{"formula": "CaPdZn₂Ge(100) slab", "sg": "Imm2", "case": "4.1 Å thick", "xc": "DFT-PBEsol", "electron work function [eV]": 3.93}
{"formula": "CoSeBr", "sg": "C2/m", "xc": "DFT-HSE06", "computed electronic band gap [eV]": 1.83}
{"formula": "LaCu₂Zn₄(101) slab", "sg": "I4/mmm", "case": "4.0 Å thick", "xc": "r2SCAN+D3(BJ)+SOC", "DOS within ~0.2 eV of EF [states/eV per atom]": 0.686}
{"formula": "Sr₂TiRuO₆", "sg": "Fm3̄m", "xc": "MS-PBEl", "ΔHf [eV/atom]": -2.46}
{"formula": "VPt₂Se₄Te₂", "sg": "C2/m", "case": "neutral Cu at an interstitial site, relative to the pure elements, supercell of 27 atoms", "xc": "HSE06+D3(BJ)", "remark": "doubtful: it includes the strain energy of another functional's geometry", "formation enthalpy [eV]": -0.10}
{"formula": "CdZn₃Te₄(010) slab", "sg": "Cm", "case": "8.7 Å thick", "xc": "HISS+SOC", "computed min. direct gap [eV]": 2.677}
{"formula": "In₅GaP₆", "sg": "C2", "xc": "DFT (LDA)", "reciprocal of the direction-averaged inverse hole effective mass [m_0]": 0.117}
{"formula": "Mg₂Zn₃S₃Te₂", "sg": "R3m", "xc": "DFT-r2SCAN", "effective mass of electrons [m_0]": 0.23}
{"formula": "Cs₂RbGaF₆", "sg": "Fm3̄m", "case": "substitutional O impurity at the F site, 1-in-18 replacement", "xc": "DFT-r2SCAN", "total spin moment ms of the cell [μB]": 1, "largest local magnetic moment (spin contribution) [μB]": 0.853}
{"formula": "EuPdP(112̄0) slab", "sg": "P6₃/mmc", "case": "4.1 Å thick", "xc": "DFT-HSE06", "remark": "doubtful", "DOS within ~0.2 eV of EF [states/eV per atom]": 0.543}
{"formula": "MoRhP(010) slab", "sg": "Pnma", "case": "3.9 Å thick", "xc": "r2SCAN+rVV10", "surface energy σ [J/m²]": 2.57}
{"formula": "NiTeO₄(110) slab", "sg": "Imma", "case": "4.3 Å thick", "xc": "DFT-PBEsol", "remark": "not the ground state", "IP [eV]": 5.52}
{"formula": "YAlN₂", "sg": "P4̄m2", "case": "substitutional Cd impurity at the Al site, 1-in-8 replacement", "xc": "PET-OMAD-S (machine-learned potential)", "substitution energy E_sub [eV]": 3.20}
{"formula": "GaAl₅", "sg": "P3̄m1", "case": "neutral Ga on the Al site (site 1 of 3), Ga-rich limit, 24-atom supercell", "xc": "DFT-PBEsol", "formation enthalpy [eV]": 0.10}
{"formula": "Sr₂BiSbV₂O₁₀", "sg": "P1", "xc": "DFT-HSE06", "average distance from Sb to its 5 nearest neighbors [Å]": 2.218}
{"formula": "CsKO₂", "sg": "C2/c", "case": "substitutional Ca impurity at the K site, 1-in-8 replacement", "xc": "DFT-PBEsol", "computed largest spacing between adjacent energy levels near the Fermi level [eV]": 1.214, "computed energy separation between the highest filled and lowest empty states [eV]": 0.025}
{"formula": "Zr₂Ir₃PtSi₄", "sg": "P4̄m2", "case": "neutral Ir on the Zr site, relative to the pure elements, supercell of 40 atoms", "xc": "DFT-PBEsol", "formation enthalpy [eV]": 3.90}
{"formula": "Sc₃CoAu₂", "sg": "P4/mmm", "case": "neutral Sc on the Co site, 24 atoms/cell", "xc": "PBEsol+DMFT", "largest local d moment surviving at long times in the paramagnet [μB]": 0.272, "largest instantaneous d-shell moment m_inst [μB]": 1.470}
{"formula": "CuGePSe(112̄0) slab", "sg": "R3m", "case": "5.8 Å thick", "xc": "DFT-r2SCAN", "⟨dNN⟩ [Å]": 2.287, "film thickness (nucleus to nucleus) [Å]": 4.393, "closest atom–atom distance [Å]": 2.225}
{"formula": "SiSn(001) slab", "sg": "Fmmm", "case": "hydrogen-terminated film, 16.4 Å thick", "xc": "HSE12s", "computed min. direct gap [eV]": 0.248}
{"formula": "CaAu₂GaGe(100) slab", "sg": "P4/nmm", "case": "8.6 Å thick", "xc": "DFT-PBEsol", "surface energy σ [J/m²]": 0.93}
{"formula": "CrNi₅(101̄0) slab", "sg": "P6̄2m", "case": "14.7 Å thick", "xc": "DFT-PBEsol", "total magnetic moment per atom [μ_B/atom]": 0.17}
{"formula": "Hf₅CN₄", "sg": "C2/m", "xc": "MACE-MPA-0 (machine-learned potential)", "cell volume per atom [Å^3/atom]": 11.8}
{"formula": "Sc5S6", "sg": "C2/m", "case": "In substituting for Sc (site 3 of 3), 1 in 15", "xc": "DFT-r2SCAN", "substitution energy E_sub [eV]": 4.33}